DFT results

According to DFT (r2SCAN), Sb_{As}× (site 1 of 2) in monoclinic In4Al4As3Sb5 in Cm (supercell of 32 atoms) has a mean outward displacement of first-shell atoms from the defect site of 0.137 Å and a maximum atomic displacement in the host lattice of 0.164 Å. At the MACE-MPA-0 (machine-learned potential) level, V_{S}× (next to 3 Hg and 1 Zn) in tetragonal CdHg6ZnS8 in P-42m (32 atoms per supercell, pure elements as reference) shows a defect formation enthalpy ΔHf of 1.5 eV.